Within DFT-HSE06, the complex formed by a substitutional Si impurity at the Ga site and a P monovacancy in 3C-gallium(III) phosphide (charge +1, spin 1/2, about Cs symmetry, nucleus: Ga with 3 P at 2.38 to 2.44 Å, 3.65 Å from the atom with the most spin, mean of 2 alike) (remark: this charge is never the stable one) is found to have a spin-up minus spin-down electron count in the atom's Voronoi cell of 0.090 electrons, a spin-up minus spin-down s occupation in the atom's PAW sphere of 0.025 electrons, a local p-channel spin population (PAW-sphere projection) of 0.037 electrons and an integrated d spin density inside the atomic PAW sphere of 0.005 electrons.

The complex formed by antisite C on the Si sublattice and a Si monovacancy in 4H-silicon carbide (P63mc, hexagonal) (at the h site of Si and the k site of Si, spin moment 2 μB in charge state -2 and 1 μB in charge state -3) was studied in HISS (remark: the spin is unsure), where its total mass-weighted distortion ΔQ (-2/-3) equals 0.76 amu^½ Å and its maximum ionic displacement between the -2 and -3 charge states equals 0.08 angstrom.

Within DFT-r2SCAN, oxygen vacancy near the a-La2O3/a-SiO2 interface (4.0 Å into the amorphous La2O3 from interface 2, site bonded to 4 La, EF at the VBM of amorphous La2O3, vs. O2 molecules) (remark: one site in one model; not converged with the cell's size; not checked against measurements) is found to have an E_form(q = +1) of 3.49 eV.

Within r²SCAN+rVV10, the reaction Ge-S + HBr → Ge-Br + H-S of one molecule with one Ge-S bond in GeS2 (amorphous) (transition structure for scission of a representative 2.27 Å bond in a 82° Ge–S–Ge bridge, target Ge bound to 4 S, departing S to 2 Ge) (remark: a learned potential made the glass) is found to have a Ge(attacked)–S(leaving) distance of 2.71 angstrom, a distance between the attacked Ge and the Br of the molecule of 2.52 angstrom, a distance of the transferred hydrogen atom from the molecule's bromine atom of 2.55 angstrom and a S(leaving)–H(transferred) distance of 1.35 angstrom.

Within r²SCAN with HSE06 band edges, a substitutional vanadium impurity at the Ga site in luzonite Ga3AlAs4 (P-43m, cubic) (chemically ordered alloy) (remark: less sure for a partly filled d or f shell; this method missed its lab check) is found to have an ε(-/0) − Ev of 1.45 eV and an Ec − ε(-/0) of 0.22 eV.

A Si atom (in C4H13N2Si; bonded to H and 2 N, and to Ti of the surface) of the adsorbed product of the step SiH(NMe2)3 → SiH(NMe2)2* + NMe2* on clean (100)-oriented TiN surface (areal coverage of 0.86 per square nanometer) was studied in PBEsol ΔSCF on r²SCAN+rVV10 geometries (remark: its lab check passed, but had no case like this; the program warned about the relaxation's electronic state; the product may have lower forms; the hole is probably overscreened in this small cell), where its binding energy of the Si 2p3/2 photoemission line (zero at the Fermi level, calibrated using one measured line) equals 100.22 eV.

Within HSE06 on r²SCAN+rVV10 geometries, zinc blende AlN with C on 2.08% of the anion sites and O on 2.08% of the anion sites (stress-free, Al48CN46O cell) (remark: not checked against measurements) is found to have an energy difference from the wurtzite phase, E − E_wurtzite of 54.5 meV per formula unit.

Within RPBE//r²SCAN+rVV10, the reaction (O)2AlCl* + H2O → (O)2Al(OH)* + HCl (co-reactant's ligand exchange; following O-H* + AlCl3 → O-AlCl2* + HCl and then O-H* + O-AlCl2* → (O)2AlCl* + HCl; the grafted Al is bonded to two O and one OH of the surface) on OH-functionalized amorphous SiO2 (4.1 groups/nm²) (slab area 1.45 nm² per cell) (remark: r2SCAN+rVV10 missed its lab check on barriers; a lower path may exist; no saddle was found; one patch of a glass that a learned potential made) is found to have an intrinsic activation energy (adsorbed state to transition state) of 0.94 eV and a maximum rise in energy from any state to a later one on the full reaction and desorption profile of 1.00 eV.